dimagnesium silicate (Mg2SiO4) (#227), substitutional Sb on the Si site, 1 in 4 by mBJ -> largest local magnetic moment (spin contribution) 0.213 μB
Zn2HgCd2S5 (11-20) surface (#160), 6.0 Å film by PET-MAD-S 1.6 (machine-learned potential) -> surface formation energy 0.4 J m⁻²